Calculated properties

According to PBE, rhombohedral SiGe [R-3m] has a lattice constant a of 3.961 angstrom, a c of 19.43 angstrom, a mass per unit volume of 3.801 g cm⁻³ and a mean nearest-neighbour (NN) spacing of 2.416 angstrom.
According to LDA, tetragonal MgO [P42/mnm] has a mass per unit volume of 2.783 g cm⁻³, a mean nearest-neighbour (NN) spacing of 1.935 angstrom, a lattice constant a of 5.444 angstrom, a c of 3.245 angstrom and a mean distance between the magnesium site and the 4 closest atoms of 1.956 angstrom. As measured, MgO (periclase, Fm-3m) has a density of 3.584 g/cm³ (single crystal, 298 K).